{"formula": "NbAuLi", "sg": "Cmme", "case": "at 12 GPa", "xc": "GGA-PBEsol", "near-Fermi-level density of states (DOS, window half-width ≈ 0.2 eV) [states/eV per atom]": 0.519}
{"formula": "Ca2HgNAs", "sg": "#123", "xc": "PET-OMAD-S (machine-learned potential)", "C44 [GPa]": 41.59, "ν_VRH": 0.243, "longitudinal wave speed cL in a polycrystal [km/s]": 4.477, "S-wave velocity of the polycrystalline material [km/s]": 2.608, "Debye temperature from elastic wave velocities [K]": 318.3}
{"formula": "ZnCrF6", "sg": "R-3", "case": "+2.4% uniaxial strain along [0001]", "xc": "r2SCAN meta-GGA", "V/N [Å³/atom]": 11.9}
{"formula": "CaZnGe", "sg": "#129", "case": "constrained to the CaZnSn lattice", "xc": "r2SCAN meta-GGA", "computed electronic band gap [eV]": 0.00}
{"formula": "Ag2WS4", "sg": "#121", "xc": "optB88-vdW", "V/N [Å³/atom]": 24.5}
{"formula": "InRuAs", "sg": "#189", "case": "constrained to the MgRuAs lattice", "xc": "SCAN", "computed electronic band gap [eV]": 0.00}
{"formula": "Pb2Ge2SeSTe2", "sg": "#6", "xc": "BLYP", "heat of formation [eV atom⁻¹]": -0.33}
{"formula": "InTe", "sg": "Fm-3m", "case": "+1.5% shear strain between [001] and [110]", "xc": "HSE06 hybrid DFT", "remark": "without LO-TO splitting", "highest phonon wavenumber at q = 0 (without LO–TO splitting) [cm⁻¹]": 80}
{"formula": "CaIr2SiGe", "sg": "#107", "xc": "GGA-PBEsol", "K0 [GPa]": 144}
{"formula": "Y2AuZn", "sg": "#123", "xc": "optB86b-vdW", "V/N [Å³/atom]": 22.4}
{"formula": "PbSc2HfO6", "sg": "#146", "xc": "r2SCAN meta-GGA", "heat of formation [eV atom⁻¹]": -3.24}
{"formula": "MgTe", "sg": "#166", "case": "ε_biax = +1% in the (0001) plane", "xc": "r²SCAN+D3(BJ)", "remark": "without LO-TO splitting", "highest phonon wavenumber at q = 0 (without LO–TO splitting) [cm⁻¹]": 253}
{"formula": "MoCu3", "sg": "#194", "case": "constrained to the MoIr3 lattice", "xc": "HSE06 hybrid DFT", "remark": "doubtful: the average over energy may be far from the value at the Fermi level itself, and can even change the other way", "near-Fermi-level density of states (DOS, window half-width ≈ 0.2 eV) [states/eV per atom]": 0.627}
{"formula": "Ga2AsSb", "sg": "#8", "case": "under uniaxial strain of +1.5% in the [100] direction", "xc": "r2SCAN meta-GGA", "remark": "without LO-TO splitting", "highest phonon wavenumber at q = 0 (without LO–TO splitting) [cm⁻¹]": 250}
{"formula": "CdZnGa4O8", "sg": "#160", "xc": "DFT-LDA", "remark": "doubtful: it includes the strain energy of another functional's geometry", "heat of formation [eV atom⁻¹]": -2.00}
{"formula": "MgLa2SiO6", "sg": "R-3", "xc": "GGA-PBEsol", "orientationally averaged effective hole mass (harmonic average) [mₑ]": 1.758, "C11 [GPa]": 262.2, "C13 [GPa]": 100.4, "C33 [GPa]": 351.4, "C44 [GPa]": 88.32}
{"formula": "V2Nb2CN3", "sg": "#25", "xc": "PET-OMat-S (machine-learned potential)", "V/N [Å³/atom]": 10.1}
{"formula": "In6AlAs6Sb", "sg": "#160", "case": "pressure: 4 GPa", "xc": "GAM", "V/N [Å³/atom]": 28.5}
{"formula": "Sn2SeTe", "sg": "#25", "xc": "WC", "V/N [Å³/atom]": 29.5}
{"formula": "Cd4MgTe5", "sg": "#166", "xc": "GGA-PBEsol", "near-Fermi-level density of states (DOS, window half-width ≈ 0.2 eV) [states/eV per atom]": 0.393, "shear modulus (VRH average) [GPa]": 21.98, "modulus of elasticity (Hill average) [GPa]": 58.16, "C11 [GPa]": 82.82, "C12 [GPa]": 38.17, "C13 [GPa]": 42.75}
{"formula": "SrPbSn2O6", "sg": "#146", "xc": "r2SCAN meta-GGA", "heat of formation [eV atom⁻¹]": -2.00}
{"formula": "Pb2SnF8", "sg": "C2/m", "xc": "MS-B86bl", "heat of formation [eV atom⁻¹]": -2.26}
{"formula": "MgHgSn2P4", "sg": "#82", "case": "under uniaxial strain of +0.8% in the [001] direction", "xc": "vdW-DF-cx", "strain energy [meV atom⁻¹]": 0.230, "σ (uniaxial, tension positive) [GPa]": 0.373}
{"formula": "half-Heusler TiPtGe", "case": "ε_biax = -0.8% in the (001) plane", "xc": "r2SCAN meta-GGA", "remark": "without LO-TO splitting", "highest phonon wavenumber at q = 0 (without LO–TO splitting) [cm⁻¹]": 254}
{"formula": "KLi2SbSe3S", "sg": "#8", "xc": "GGA-PBEsol", "remark": "doubtful", "orientationally averaged electronic relative permittivity εr,∞": 5.521, "zero-frequency electronic refractive index (directional average)": 2.350}
{"formula": "SrMgO4", "sg": "C2", "xc": "AM05", "orientationally averaged effective hole mass (harmonic average) [mₑ]": 1.826}
{"formula": "Rb2YScS4", "sg": "P-3m1", "xc": "r2SCAN meta-GGA", "remark": "without LO-TO splitting", "highest phonon wavenumber at q = 0 (without LO–TO splitting) [cm⁻¹]": 341}
{"formula": "HfV2Al3In", "sg": "#42", "xc": "DFT-LDA", "computed electronic band gap [eV]": 0.00}
{"formula": "Ca2Zn2In", "sg": "#71", "xc": "rVV10", "computed electronic band gap [eV]": 0.00}
{"formula": "RuCu3", "sg": "#221", "xc": "DFT-LDA", "remark": "without LO-TO splitting", "highest phonon wavenumber at q = 0 (without LO–TO splitting) [cm⁻¹]": 262}
{"formula": "Z-phase TaCrN", "sg": "#129", "case": "ε_biax = +1% in the (100) plane", "xc": "HSE06 hybrid DFT", "remark": "without LO-TO splitting", "highest phonon wavenumber at q = 0 (without LO–TO splitting) [cm⁻¹]": 603}
{"formula": "Fe2Zn2OSe3", "sg": "C222", "xc": "HSE06 hybrid DFT", "heat of formation [eV atom⁻¹]": -0.83}